We ran rev-vdW-DF2 on monoclinic Ge4STe3 [Pm, No. 6] (+4.5% biaxial strain in the (010) plane, other dimensions held) (remark: doubtful: the cells may differ in a second way, such as a distortion that only some of them made, so their differences needn't come from the stated change) and found that its calculated smallest valence-to-conduction band gap at the same k-point is 0.493 eV.